First-principles data

## rhombohedral La₂AuI₂ (lanthanum gold iodide) (R3̄m)
r2SCAN+D3 results
D_calc: 6.57 g/cc
formation energy with respect to competing phases: 40 meV atom⁻¹
density of states at the Fermi energy: 0.45 per eV per atom

## cubic intermetallic Fe₂CoGa (P4̄3m)
DFT (PBE) results
D_calc: 8.47 g/cc
formation energy with respect to competing phases: 26 meV atom⁻¹
cohesive energy: 4.52 eV/atom
density of states at the Fermi energy: 0.90 per eV per atom